| crystal | case | functional | remark | initial-state In 1s core-level shift (CLS) from the mean In binding energy in the defect-free film [eV] | change in the atom's initial-state In 1s binding energy on introducing the defect [eV] |
|---|---|---|---|---|---|
| amorphous In-Ga-Zn oxide (In:Ga:Zn = 10:1:1) | In atom (bonded to 6 O; to 5 O without the defect; 3.82 Å from the defect) at an O vacancy (charge 0; the missing O was bonded to 2 In and 1 Ga; nearest metals In at 1.7 Å, Ga at 1.8 Å, In at 2.6 Å, Zn at 3.7 Å and Ga at 3.8 Å) | r2SCAN | not checked against measurements; a learned potential made the glass; with the core hole its sign may differ | 0.04 | 0.50 |
| indium gallium oxide (amorphous, 2 In per 1 Ga) | In atom (bonded to 6 O; 3.73 Å from the defect) at an O vacancy (charge 0; the missing O was bonded to 1 In and 2 Ga; nearest metals In at 1.8 Å, Ga at 1.8 Å, Ga at 2.7 Å, Ga at 3.0 Å and In at 3.6 Å) | r2SCAN | not checked against measurements; a learned potential made the glass; the structure isn't a minimum in HSE06; it may ionize in a larger cell; with the core hole its sign may differ | 0.06 | 0.12 |
| indium zinc oxide (amorphous, 5 In per 1 Zn) | In atom (bonded to 6 O; 3.77 Å from the defect) (the higher in shift of 2 such) at an O vacancy holding two H (charge 0; as two H on metals; the missing O was bonded to 2 In and 1 Zn; nearest metals Zn at 2.0 Å, In at 2.2 Å, In at 2.5 Å, Zn at 2.7 Å and In at 3.5 Å) | r2SCAN | not checked against measurements; a learned potential made the glass; includes a lasting rearrangement of the glass; with the core hole its sign may differ | -0.14 | -0.20 |
| underdense amorphous InGaZnO4 of density 4.75 g/cm³ | In atom (bonded to 5 O; 2.63 Å from the defect) at an O vacancy (charge +2; the missing O was bonded to 1 In, 1 Ga and 2 Zn; nearest metals Zn at 1.9 Å, Ga at 2.2 Å, In at 2.6 Å, Zn at 2.7 Å and Zn at 3.0 Å) | r2SCAN | not checked against measurements; a learned potential made the glass; includes a lasting rearrangement of the glass; without the cell's charged background, about 0.2 eV higher per unit of positive charge; with the core hole its sign may differ | 0.16 | 0.04 |
| amorphous In-Ga oxide (In:Ga = 3:1) | In atom (bonded to 6 O; 2.61 Å from the defect) at interstitial H (charge +1; as a hydroxyl; nearest metals Ga at 2.4 Å, In at 2.6 Å, In at 2.7 Å, In at 2.9 Å and In at 3.1 Å) | r2SCAN | not checked against measurements; a learned potential made the glass; without the cell's charged background, about 0.2 eV higher per unit of positive charge; with the core hole its sign may differ | -0.03 | 0.01 |
| amorphous In-Ga-Zn oxide (In:Ga:Zn = 2:3:1) | In atom (bonded to 5 O; 3.42 Å from the defect) at an O vacancy with one H 2.5 Å away (charge -1; as H on metal; the missing O was bonded to 2 Ga and 1 Zn; the metals nearest to the vacant site are Ga at 1.4 Å, Zn at 1.6 Å, Ga at 2.9 Å, Ga at 3.4 Å and Zn at 3.4 Å) | r2SCAN | not checked against measurements; a learned potential made the glass; metals trap two of the electrons, and in HSE06 such forms are almost never as stable as charge +1; without the cell's charged background, about 0.2 eV higher per unit of positive charge; with the core hole its sign may differ | 0.17 | 0.00 |
| a-In–Ga–Zn–O with cation ratio In:Ga:Zn = 3:1:1 | In atom (bonded to 6 O; 3.46 Å from the defect) at an O vacancy with one H 4.0 Å away (charge -1; as H on metal; the missing O was bonded to 2 In and 2 Zn; the metals nearest to the vacant site are Ga at 1.6 Å, In at 1.6 Å, Zn at 2.1 Å, Ga at 3.2 Å and Zn at 3.4 Å) | r2SCAN | not checked against measurements; a learned potential made the glass; it may ionize in a larger cell; metals trap two of the electrons, and in HSE06 such forms are almost never as stable as charge +1; without the cell's charged background, about 0.2 eV higher per unit of positive charge; with the core hole its sign may differ | 0.12 | -0.09 |